First-principles data

Sc1 Zn5 Zr4 (P4/mmm)
functional: r2SCAN
N(E) within ~0.4 eV of EF: 0.595 states/eV per atom

Y10In3Sn3 (P-62m), neutral In vacancy, 32-atom cell, from the pure elements
functional: MS1
remark: doubtful: it includes the strain energy of another functional's geometry
defect formation enthalpy ΔHf: 2.5 eV

Ba1 O8 Sr5 Zr1 (Immm)
functional: PBEsol
Debye temperature from elastic constants: 420.9 K

Ag1 Ca1 Sr1 (I4mm), (100) face, d_slab = 5.7 Å
functional: EV93
N(E) within ~0.2 eV of EF: 0.842 states/eV per atom

Al1 Ca3 Ir6 Nb3 Zn2 (F222)
functional: r2SCAN+SOC
mean atomic volume: 19 Å3/atom

Ba1 La2 Se3 (P-3m1)
functional: r2SCAN+rVV10
heat of formation: -2.3 eV per atom

strontium trisulfide (SrS3) (P-421m), (100) face, d_slab = 16.6 Å
functional: PBEsol
ionisation energy: 5.3 eV

zircon-type gadolinium vanadate, Pt atom occupying a vanadium lattice site (Pt_V), substituted fraction x = 1/6
functional: HSE06
calculated energy gap between occupied and unoccupied states: 2.027 eV
net magnetic moment of the simulation cell (spin only): 43 Bohr magnetons
maximum site-projected spin moment: 6.845 Bohr magnetons

Ba2SnTe3 (C2/c), (001) surface, 13.6 Å film
functional: HSE06
electron affinity (EA): 2.0 eV

Al1 In4 P5 (I-4m2)
functional: r2SCAN
electron effective mass m*: 0.12 m_0

Al2 Hf6 Ru1 (P-62m), neutral Ru antisite on the Hf site (RuHf) (13-fold site), 27-site supercell, all Δμ = 0 relative to the elemental phases
functional: HSE06
remark: doubtful: it includes the strain energy of another functional's geometry
defect formation enthalpy ΔHf: 0.2 eV

CuMoO4-III (P-1), (010) surface, 14.5 Å film
functional: PBEsol
remark: not the ground state
near-EF spin polarization: -39.42 %